First-principles data

compound	symmetry	system	method	remark	result
WSiC₂	P3m1, No. 156	at 8 GPa	LDA	-	mean density of states in a window of roughly ±0.4 eV centred on EF 0.325 states/eV per atom
HfMoTe₄	Pm, No. 6	-	rVV10	-	mean density of states in a window of roughly ±0.4 eV centred on EF 0.425 states/eV per atom
YMn₃V₃Ge₆	P6mm, No. 183	on the lattice of YMn3Nb3Ge6	r2SCAN	-	mean density of states in a window of roughly ±0.4 eV centred on EF 0.595 states/eV per atom; spin polarization around the Fermi energy -30.25 %; largest single-site spin moment (m_max) 3.753 Bohr magnetons
TaWMo₄P₆	Pmm2, No. 25	-0.8% biaxial strain in the (010) plane	PBEsol	-	mean density of states in a window of roughly ±0.4 eV centred on EF 0.392 states/eV per atom; strain energy 2.265 meV atom⁻¹; half-trace of the in-plane stress tensor (compression negative) -3.137 GPa
HfZrN₂	P-3m1, No. 164	P-3m1 order with 12% unlike pairs	revPBE	-	mean density of states in a window of roughly ±0.4 eV centred on EF 0.269 states/eV per atom; energy relative to the ordered P3m1 structure 0.959 meV atom⁻¹
MnFe₂	C2/m, No. 12	-2.25% uniaxial strain along [100]	revPBE	doubtful	mean density of states in a window of roughly ±0.4 eV centred on EF 1.071 states/eV per atom; largest single-site spin moment (m_max) 1.453 Bohr magnetons
MoTaSi₂	Pmm2, No. 25	at 2.5 GPa	r2SCAN	-	mean density of states in a window of roughly ±0.4 eV centred on EF 0.514 states/eV per atom
Mo₅B₂Si T2 phase	-	-	revTPSS	-	mean density of states in a window of roughly ±0.4 eV centred on EF 0.619 states/eV per atom